Computed values

compound & case & method & remark & result \\
\hline
Si(111) with each surface Si atom capped by one hydrogen atom & reaction Si-H* + SiCl4 → Si-SiCl3* + HCl (ligand exchange on a hydrogen-ended surface), in-plane supercell area of 1.15 nm² & r2SCAN+rVV10 & not checked against measurements & adsorption energy before reaction (negative if bound) -0.27 eV; reaction energy (from the separated reactants to the separated products) 0.56 eV; reaction energy (from the separated reactants to the separated products, at the best site found) 0.50 eV; reaction energy (from the separated reactants to the adsorbed products, before desorption) 0.36 eV; desorption energy of the gaseous product 0.20 eV \\
α-cristobalite SiO2(101) surface with a single-silanol density of 4.9 nm⁻² & reaction O-WCl4* + GeH4 → O-WHCl3* + GeH3Cl (ligand swap with a co-reactant; following O-H* + WCl5 → O-WCl4* + HCl; the grafted W is bonded to one O and one OH of the surface), A = 1.63 nm² per surface cell & r2SCAN+rVV10 & not checked against measurements & adsorption energy before reaction (negative if bound) -0.29 eV; reaction energy (from the separated reactants to the separated products) 0.52 eV; reaction energy (from the separated reactants to the adsorbed products, before desorption) 0.09 eV; desorption energy of the gaseous product 0.43 eV \\